Simulation summary

amorphous In-Ga oxide (In:Ga = 3:1), In atom (bonded to 5 O; 3.56 Å from the defect) at an O vacancy (charge +2; the missing O was bonded to 3 In and 1 Ga; nearest metals In at 2.4 Å, In at 2.4 Å, In at 2.7 Å, Ga at 3.0 Å and Ga at 3.5 Å)
functional: r2SCAN meta-GGA
remark: not checked against measurements; a learned potential made the glass; includes a lasting rearrangement of the glass; without the cell's charged background, about 0.2 eV higher per unit of positive charge; with the core hole its sign may differ
initial-state contribution to the In 1s binding energy shift from the average over In atoms in the defect-free film: -0.14 eV
In 1s BE shift (initial state only, same atom, defective minus pristine): -0.04 eV

amorphous oxide with a metal composition of In:Ga:Zn = 3:1:2, In atom (neighbours O at 2.04, 2.10, 2.12 and 2.23 Å; H at 1.77 Å; nearest metal Zn at 2.99 Å; 1.77 Å from the defect) at an O vacancy holding one H (charge +1; as H on metal; the missing O was bonded to 4 In; nearest metals In at 2.0 Å, In at 2.3 Å, In at 2.4 Å, In at 2.4 Å and In at 3.4 Å)
functional: r2SCAN meta-GGA
remark: not checked against measurements; a learned potential made the glass; the structure isn't a minimum in HSE06; includes a lasting rearrangement of the glass; without the cell's charged background, about 0.2 eV higher per unit of positive charge; with the core hole its sign may differ
initial-state contribution to the In 1s binding energy shift from the average over In atoms in the defect-free film: 0.20 eV
In 1s BE shift (initial state only, same atom, defective minus pristine): 0.41 eV

amorphous InGaZnO$_{4}$, In atom (bonded to 5 O; 3.20 Å from the defect) at an O vacancy holding one H (charge -1; as H on metal; the missing O was bonded to 1 In, 1 Ga and 1 Zn; nearest metals In at 1.6 Å, Ga at 1.7 Å, Zn at 2.5 Å, Zn at 2.7 Å and Ga at 3.7 Å)
functional: r2SCAN meta-GGA
remark: not checked against measurements; a learned potential made the glass; metals trap two of the electrons, and in HSE06 such forms are almost never as stable as charge +1; without the cell's charged background, about 0.2 eV higher per unit of positive charge; with the core hole its sign may differ
initial-state contribution to the In 1s binding energy shift from the average over In atoms in the defect-free film: -0.08 eV
In 1s BE shift (initial state only, same atom, defective minus pristine): -0.48 eV

amorphous In-Zn-O with In:Zn = 1:1, In atom (bonded to 6 O; 3.76 Å from the defect) at an O vacancy holding one H (charge -1; as H on metal; the missing O was bonded to 3 In and 1 Zn; nearest metals In at 1.7 Å, In at 2.3 Å, In at 2.5 Å, In at 2.5 Å and Zn at 3.5 Å)
functional: r2SCAN meta-GGA
remark: not checked against measurements; a learned potential made the glass; it may ionize in a larger cell; metals trap two of the electrons, and in HSE06 such forms are almost never as stable as charge +1; without the cell's charged background, about 0.2 eV higher per unit of positive charge; with the core hole its sign may differ
initial-state contribution to the In 1s binding energy shift from the average over In atoms in the defect-free film: -0.14 eV
In 1s BE shift (initial state only, same atom, defective minus pristine): -0.01 eV

amorphous In-Ga-Zn oxide (In:Ga:Zn = 5:1:3), In atom (neighbours O at 2.13, 2.23, 2.24, 2.25, 2.26 and 2.29 Å; nearest metal Ga at 3.34 Å; 2.57 Å from the defect) at interstitial H (charge +1; as a hydroxyl; nearest metals In at 2.6 Å, Zn at 2.6 Å, In at 2.6 Å, In at 2.6 Å and In at 2.7 Å)
functional: r2SCAN meta-GGA
remark: not checked against measurements; a learned potential made the glass; without the cell's charged background, about 0.2 eV higher per unit of positive charge; with the core hole its sign may differ
initial-state contribution to the In 1s binding energy shift from the average over In atoms in the defect-free film: 0.33 eV
In 1s BE shift (initial state only, same atom, defective minus pristine): 0.40 eV

amorphous oxide with a metal composition of In:Ga:Zn = 4:1:1, In atom (bonded to 5 O; to 6 O without the defect; 3.98 Å from the defect) at an O vacancy holding two H (charge +2; as one H on metal and a hydroxyl; the missing O was bonded to 3 In and 1 Ga; nearest metals In at 2.2 Å, In at 2.2 Å, In at 2.3 Å, Ga at 2.4 Å and In at 3.1 Å)
functional: r2SCAN meta-GGA
remark: not checked against measurements; a learned potential made the glass; without the cell's charged background, about 0.2 eV higher per unit of positive charge; with the core hole its sign may differ
initial-state contribution to the In 1s binding energy shift from the average over In atoms in the defect-free film: 0.19 eV
In 1s BE shift (initial state only, same atom, defective minus pristine): 0.10 eV

amorphous oxide with a metal composition of In:Ga:Zn = 4:2:3, In atom (bonded to 6 O; 3.04 Å from the defect) at interstitial H (charge +1; as a hydroxyl; nearest metals Zn at 2.3 Å, In at 2.4 Å, Ga at 2.5 Å, Zn at 2.7 Å and In at 3.0 Å)
functional: r2SCAN meta-GGA
remark: not checked against measurements; a learned potential made the glass; includes a lasting rearrangement of the glass; without the cell's charged background, about 0.2 eV higher per unit of positive charge; with the core hole its sign may differ
initial-state contribution to the In 1s binding energy shift from the average over In atoms in the defect-free film: -0.12 eV
In 1s BE shift (initial state only, same atom, defective minus pristine): -0.06 eV

amorphous In-Ga-Zn oxide (In:Ga:Zn = 10:1:1), In atom (bonded to 5 O; to 6 O without the defect; 2.54 Å from the defect) at an O vacancy (charge +2; the missing O was bonded to 3 In; nearest metals In at 2.1 Å, In at 2.3 Å, In at 2.5 Å, In at 2.9 Å and In at 3.4 Å)
functional: r2SCAN meta-GGA
remark: not checked against measurements; a learned potential made the glass; without the cell's charged background, about 0.2 eV higher per unit of positive charge; with the core hole its sign may differ
initial-state contribution to the In 1s binding energy shift from the average over In atoms in the defect-free film: 0.10 eV
In 1s BE shift (initial state only, same atom, defective minus pristine): 0.20 eV